{"compound": "SnPd6Pa", "space_group": "Fm-3m, No. 225", "method": "DFT (r2SCAN)", "ρ [g/cm³]": 12.25, "signed distance to the hull of all other phases (positive above) [meV/atom]": 30, "cohesive energy per atom [eV/atom]": 4.88, "density of states at the Fermi energy [per eV per atom]": 0.71}